Computed values

According to r²SCAN, hexagonal WNb2BaSe6 in P-6, No. 174 has a formation enthalpy of -1.20 eV atom⁻¹. According to rev-vdW-DF2, trigonal ScSeCl in P3m1, No. 156 has a formation enthalpy of -1.95 eV atom⁻¹. According to rev-vdW-DF2, monoclinic Hg2O in C2/c, No. 15 has a formation enthalpy of -0.23 eV atom⁻¹. At the r²SCAN+rVV10 level, alpha-ZrI2 in P21/m shows a formation enthalpy of -1.05 eV atom⁻¹. Experimentally, ZrI2 (phase not stated) has a formation enthalpy of -259.41 kJ/mol (298 K).